Crystal & System & Theory & Remark & Δ$_r$G(25 °C) [kJ/mol] \\
\hline
Si(CH$_3$)$_4$ + HF reaction yielding CH$_4$ + SiF(CH$_3$)$_3$ in water & purely implicit solvation in pure water, undissociated molecules at 1 M & DLPNO-CCSD(T)/CBS//B3LYP-D4 plus ωB97M-V/SMD solvation & checked against only a few measurements; the continuum hydrates HF too weakly & -142.3 \\